Simulation summary

NbVO5 (Pnma), C substituting for O (site 3 of 4), 1 in 20; PBEsol+DMFT; largest lasting magnetic moment of any d shell in the paramagnetic regime: 0.279 μB; highest instantaneous on-site magnetic moment of the d electrons: 1.531 μB